Calculated properties

* orthorhombic BaSrTiSnO6 (Pmmm): PBEsol (remark: doubtful: the cell and its end members may not have kept one structure) energy of mixing from Ba2TiSnO6 and Sr2TiSnO6 in the P4/mmm structure 2.419 meV/atom